DFT results

crystal	space group	case	theory	remark	result
GaTi3C	Pm-3m, cubic	-	DFT (PBEsol)	-	bulk modulus K 166 GPa
mercuric hexafluorosilicate	R-3, rhombohedral	-	PBE0	-	bulk modulus K 20 GPa
AuSr	R-3m, rhombohedral	-	hybrid DFT (HSE06)	-	bulk modulus K 24 GPa
MgAl2Se4	Cccm	-	BLYP	-	calculated direct band gap 1.202 eV
NaOsF6	R-3	-	DFT (PBEsol)	-	cell volume per atom 13.7 A^3/atom
AgTi3N	P63/mmc, hexagonal	-	AM05	doubtful: it includes the strain energy of another functional's geometry	formation enthalpy -0.76 eV per atom
Au3SF2	Immm	-	HSE06+D3(BJ)	-	lowest optical phonon frequency at Γ (imaginary shown as negative) -82.79 cm-1
GaW4GeC2	P-6m2, hexagonal	-	rSCAN	doubtful: it includes the strain energy of another functional's geometry	formation enthalpy 0.09 eV per atom
YLiSSe	R3m, rhombohedral	-	PET-OMat-S (machine-learned potential)	-	C44 15.54 GPa; Poisson's ratio (Voigt–Reuss–Hill average) 0.269; isotropic aggregate V_P 4.358 km s⁻¹; v_t (polycrystal) 2.449 km s⁻¹; Θ_D (elastic) 290.4 K
MoNiAl2	P4/mmm	-	HISS	doubtful: differences from other cells or methods may come from unequal k-meshes, smearings or other settings	lowest optical phonon frequency at Γ (imaginary shown as negative) 145.8 cm-1
wurtzite cadmium oxide	-	(10-10)-plane biaxial strain: +3%	vdW-DF3-opt2	-	E_strained − E_unstrained 6.730 meV/atom; mean in-plane stress (negative in compression) 2.317 GPa
MoTiN2	I41/amd, tetragonal	-	WC	-	density of states within about 0.2 eV of the Fermi energy 0.608 states/eV per atom
InLuSe2	R3m, rhombohedral	-	r2SCAN+rVV10+SOC	-	cell volume per atom 26.9 A^3/atom
IrAgNiCo	Pmm2, orthorhombic	+1% uniaxial deformation along [010]	vdW-DF-cx	-	net spin moment 0.67 μB per atom
In3NPAs	Cm, monoclinic	-	BEEF-vdW	-	cell volume per atom 23.8 A^3/atom
BiAgSr	I41md, tetragonal	2 GPa	rVV10	-	calculated band-gap energy 0.00 eV